Calculated properties

Crystal; Symmetry; Case; Theory; Remark; Result
missing Si atom close to the SiO₂/Si(111) heterointerface; -; 3.8 Å into the Si from interface 2, at a site bonded to 4 Si, Fermi level at the VBM of Si, against Si; DFT (r2SCAN); "one site in one model; a nearby site is lower; a lower state of another sort isn't counted; not checked against measurements"; "formation energy (charge +1) 3.97 eV; formation energy (charge -1) 4.46 eV"
C; Fd3̄m, cubic; substitutional Zn impurity, charge -1, spin 1/2, about C3v symmetry, nucleus: C with 4 C at 1.53 to 1.55 Å, 2.35 Å from the atom with the most spin, mean of 3 alike; hybrid DFT (HSE06); -; "isotropic ¹³C hyperfine coupling a 29.0 MHz; axial ¹³C hyperfine coupling b (A∥ = a + 2b) 4.79 MHz; net spin on the atom (in its Voronoi cell) 0.036 electrons; net s spin on the atom (in its PAW sphere) 0.005 electrons; net p spin on the atom (in its PAW sphere) 0.024 electrons"